DFT results

- cubic nitrosyl hexafluorophosphate ((NO)(PF6)) [P213, No. 198]: the Bethe-Salpeter equation for an X-ray absorption spectrum (on r2SCAN's bands) Bethe–Salpeter O 1s photoabsorption cross section at the lowest-energy peak 10.39 Mb
- Cl2O [Imm2]: the Bethe-Salpeter equation for an X-ray absorption spectrum (on r2SCAN's bands) Bethe–Salpeter O 1s photoabsorption cross section at the lowest-energy peak 4.26 Mb
- orthorhombic nitrosyl tetrafluoroborate ((NO)(BF4)) [Pnma, No. 62]: the Bethe-Salpeter equation for an X-ray absorption spectrum (on r2SCAN's bands) Bethe–Salpeter O 1s photoabsorption cross section at the lowest-energy peak 10.04 Mb
- (OF2)(CF4) [P21]: the Bethe-Salpeter equation for an X-ray absorption spectrum (on r2SCAN's bands) Bethe–Salpeter O 1s photoabsorption cross section at the lowest-energy peak 10.6 Mb